[DFT (r2SCAN)] F at an interstitial site in amorphous Ga-Zn oxide (Ga:Zn = 2:1 at. ratio), charge state -1, F⁻ ion bound to Zn (1.97 Å), Zn (2.03 Å) and Zn (2.48 Å) (remark: a learned potential made the glass): highest harmonic wavenumber of the defect's atoms, with the host held = 415 cm-1, Bader charge of that F = -0.81 e
[DFT (r2SCAN)] O interstitial defect in a low-density amorphous InGaZnO4 network (5.53 g cm⁻³), charge -2, as an oxide ion, with O bonded to Zn at 1.87 Å, Zn at 1.93 Å, In at 2.11 Å (remark: a learned potential made the glass): highest harmonic wavenumber of the defect's atoms, with the host held = 580 cm-1, Bader charge of that O = -1.27 e
[DFT (r2SCAN)] Cl-doped amorphous In-Zn-O (one Cl_O, In:Zn = 5:1), charge +1, as a chloride ion, with Cl bonded to In at 2.57 Å, In at 2.58 Å (remark: a learned potential made the glass): highest harmonic wavenumber of the defect's atoms, with the host held = 270 cm-1, Bader charge of that Cl = -0.66 e
[DFT (r2SCAN)] F-doped amorphous Ga-Zn-O (one F_O, Ga:Zn = 1:1), charge state +1, F⁻ ion bound to one Ga at 1.83 Å and one Zn at 1.98 Å (remark: a learned potential made the glass): highest harmonic wavenumber of the defect's atoms, with the host held = 527 cm-1, Bader charge of that F = -0.77 e
[DFT (r2SCAN)] F-doped amorphous In-Zn-O (one F_O, In:Zn = 1:1), charge -1, as a fluoride ion, with two electrons trapped near it, with F bonded to Zn at 2.01 Å, Zn at 2.13 Å, Zn at 2.44 Å (remark: a learned potential made the glass; in a larger cell the conduction band may take its electrons): highest harmonic wavenumber of the defect's atoms, with the host held = 306 cm-1, Bader charge of that F = -0.81 e
[DFT (r2SCAN)] Cl interstitial in amorphous In-Ga-Zn-O (In:Ga:Zn = 2:1:1), charge -1, as a chloride ion, with Cl bonded to Zn at 2.31 Å, In at 2.71 Å, In at 2.88 Å, In at 2.98 Å (remark: a learned potential made the glass): highest harmonic wavenumber of the defect's atoms, with the host held = 252 cm-1, Bader charge of that Cl = -0.68 e
[DFT (r2SCAN)] interstitial F in amorphous In-Zn oxide (In:Zn = 1:5), charge -1, as a fluoride ion, with F bonded to Zn at 1.99 Å, Zn at 2.15 Å, Zn at 2.15 Å (remark: a learned potential made the glass): highest harmonic wavenumber of the defect's atoms, with the host held = 346 cm-1, Bader charge of that F = -0.79 e
[DFT (r2SCAN)] F-doped amorphous In-Zn-O (one F_O, In:Zn = 2:1), charge -1, as a fluoride ion, with two electrons trapped near it, with F bonded to In at 2.32 Å, In at 2.40 Å, In at 2.48 Å (remark: a learned potential made the glass; in a larger cell the conduction band may take its electrons): highest harmonic wavenumber of the defect's atoms, with the host held = 238 cm-1, Bader charge of that F = -0.82 e